Computed values

- clean monoclinic HfO2(-111) surface, Cl atom (in Cl3Si; bonded to Si; one of 2 alike) of the adsorbed product of the step SiCl4 → SiCl3* + Cl*, surface concentration Γ = 0.76 nm⁻²: r2SCAN ΔSCF on r2SCAN+rVV10 geometries (remark: its lab check passed, but had no case like this; the product may have lower forms) BE(Cl 2p3/2) relative to E_vac of the surface prior to adsorption (single-line experimental calibration) 205.63 eV